DFT results

* HTe2V (space group R3m): r2SCAN+rVV10 average QTAIM atomic volume of V 9.8 Å3, average QTAIM atomic volume of H 4.9 Å3, average QTAIM atomic volume of Te 30.2 Å3
* CoFeSb2Ti2 (space group R3m): r²SCAN volume 17.3 Å3/atom
* C15 Fe2Zr: r²SCAN 450 nm reflectance 53 %, 550 nm reflectance 59 %, 633 nm reflectance 60 %, 650 nm reflectance 61 %
* MgRu2Y2 (space group C2/c): r²SCAN zz component of the Ru electric-field-gradient tensor in its principal axis system 2.44 ×10²¹ V/m², Ru-site field-gradient asymmetry parameter 0.56, Ru quadrupolar coupling constant C_Q (absolute value) 27.1 MHz, highest ν_NQR(Ru) 7.71 MHz
* ordered Ca2Ge0.5Si0.5 (space group R-3m): HSE06 theoretical VBM–CBM gap 1.02 eV
* Zr5AuBi3 (space group P63/mcm): r²SCAN average QTAIM atomic volume of Zr 17.2 Å3, average QTAIM atomic volume of Au 24.6 Å3, average QTAIM atomic volume of Bi 31.1 Å3
* La2P4PtRh3 (space group P-4m2): r²SCAN shortest Rh–P bond length 2.36 angstrom, shortest Pt–P bond length 2.51 angstrom, shortest La–P bond length 3.15 angstrom
* AlNiPdZr (space group P6_3mc): r²SCAN L* 73, a* -4, color parameter b* -5, C*_ab 6
* Y5Rh4In (space group P4/mmm): r²SCAN interband contribution to ε_2 at 3 eV 11, interband contribution to ε_2 at 5 eV 8.7
* Gd2HfO5 (space group C2/c): r²SCAN B/G ratio 2.74, longitudinal wave speed c_L 5.00 km/s, shear sound velocity 2.48 km/s, Debye sound velocity v_D 2.78 km/s, Debye temperature 340 K, theoretical minimum κ_L 0.93 W/m-K
* Ag3Ca3PSb2 (space group P-62m): r²SCAN volume 23.4 Å3/atom
* AsHf2S2 (space group R-3m): r2SCAN+rVV10 interband contribution to ε_2 at 3 eV 6.3, interband contribution to ε_2 at 5 eV 9.6
* Cl5InU (space group C2/c): r2SCAN+U 5s-projected electron count per In site in the occupied bands 1.9, DOS-weighted average of E − E_VBM over occupied In 5s states -1.72 eV, 5p-projected electron count per In site in the occupied bands 0.6, 6d-projected electron count per U site in the occupied bands 2.1, 5f-projected electron count per U site in the occupied bands 2.8, DOS-weighted average of E − E_VBM over occupied U 5f states -0.79 eV
* Cl6InTl2Y (space group R3): r2SCAN+rVV10 average Tl Bader charge 0.77 e, average Y Bader charge 2.17 e, average In Bader charge 0.82 e, average Cl Bader charge -0.75 e
* ScY3 (space group P6_3/mmc): r²SCAN unscreened Drude plasma frequency ħω_p 2.65 eV, lowest of the three principal unscreened plasma energies 2.23 eV, lowest plasmon frequency 6.92 eV, plasmonic FOM (−Re ε/Im ε) at 633 nm 0.00, α_s (opaque sample) 45 %, T_vis of a 10 nm film 26 %
* MgRhZn (space group Amm2): r²SCAN E_form -0.43 eV atom⁻¹
* NaU2O2Br6 (space group Immm): r2SCAN+rVV10 U spin moment magnitude (with SOC) 1.14 μ_B
* GeSe4Yb2 (space group P2_1/m): r2SCAN+rVV10 E_form -1.34 eV atom⁻¹
* Ca2O5Se2Ti2 (space group C2/m): r²SCAN compression modulus 91 GPa
* Rb2TlMoBr6 (space group Pmmn): r2SCAN+U+rVV10 energy above hull (E_hull) 48 meV atom⁻¹, D_calc 4.24 g cm⁻³, ΔH_f (incl. SOC) -1.305 eV atom⁻¹
* Fe3O12Sr4Zn (space group Im-3m): r2SCAN+U E_form -2.15 eV atom⁻¹
* Al2CaN4Si (space group Pmn2_1): r²SCAN C44 72.0 GPa, C55 118 GPa, C66 109 GPa
* Bi2K8Se (space group Immm): r2SCAN shifted to the HSE06 gap+SOC static refractive index n(0) 2.68, high-frequency dielectric constant 7.17, refractive index at 589 nm 2.79, Δn(λ → ∞) 0.029, birefringence at 589 nm 0.213, direct absorption onset at α = 1 μm⁻¹ 0.59 eV
* Cl7Cs3Eu2 (space group I4/mmm): r2SCAN+rVV10 E_form -2.57 eV atom⁻¹
* GeIn2SiSr (space group P3m1): r²SCAN ε′(633 nm) 17, imaginary part of the dielectric constant at a wavelength of 633 nm 20
* Al2Si2Tb (space group P-3m1): r²SCAN (remark: metallic, and in good metals electrons carry most of the heat) Wiedemann–Franz estimate of κ_e at room temperature 48 W/m-K, B/G ratio 1.80, longitudinal wave speed c_L 5.74 km/s, shear sound velocity 3.24 km/s, Debye sound velocity v_D 3.61 km/s, Debye temperature 396 K, theoretical minimum κ_L 0.92 W/m-K
* Al5CuPtSr (space group Imm2): r²SCAN plasma energy 5.03 eV, r.m.s. Fermi speed 8.32 ×10⁵ m/s, bulk resistivity × electron mean free path 17.2 ×10⁻¹⁶ Ω m², smallest principal plasma frequency 4.65 eV, highest plasma frequency ω_p in any direction 5.62 eV, ρλ along the most favorable axis 14.0 ×10⁻¹⁶ Ω m²
* Na2HfGe2O7 (space group P-1): r²SCAN zz component of the Hf electric-field-gradient tensor in its principal axis system -7.67 ×10²¹ V/m², Hf-site field-gradient asymmetry parameter 0.79, Hf quadrupolar coupling constant C_Q (absolute value) 625 MHz, highest ν_NQR(Hf) 125 MHz
* As2NiTi (space group Pnma): r²SCAN wavelength of the dip in reflectivity 500 nm, R at the reflectance dip 46 %
* BiRuY4 (space group C2/c): r²SCAN C44 24.1 GPa, C55 18.1 GPa, C66 6.6 GPa, C15 13.7 GPa, C25 7.7 GPa, C35 -17.6 GPa
* dinickel germanide (Ni2Ge) (space group Pmmn): r²SCAN interband contribution to ε_2 at 0.5 eV 50, interband contribution to ε_2 at 0.75 eV 42, interband contribution to ε_2 at 1 eV 30, interband contribution to ε_2 at 1.25 eV 27, interband contribution to ε_2 at 1.5 eV 30, interband contribution to ε_2 at 2 eV 20
* K2O2Zn (space group Ibam): r²SCAN B/G ratio 3.56, longitudinal wave speed c_L 4.51 km/s, shear sound velocity 2.04 km/s, Debye sound velocity v_D 2.30 km/s, Debye temperature 268 K, theoretical minimum κ_L 0.73 W/m-K